Simulation summary

Calculations on one He atom in Si40O40N18C10H14 model of amorphous SiOCN with 11 at.% hydrogen (at the transition state in one cell's bottleneck window, ringed by 7 silicon, 2 nitrogen and 5 oxygen atoms, centered 1.76 Å from the nearest atom of the unperturbed matrix, closest approach 2.18 Å between helium and oxygen) with r²SCAN+rVV10 (remark: the glass is a bond-switching model) yield a net Bader charge of the helium atom of -0.02 e, a maximum atomic displacement of the glass of 1.09 Å and a distortion energy of the glass matrix of 0.20 eV.